Computed values

CaCoTeO₅ (C2/c, #15) | r2SCAN+U | nearest neighbours (Te–O): 1.89 Å | nearest neighbours (Co–O): 1.93 Å | nearest neighbours (Ca–O): 2.41 Å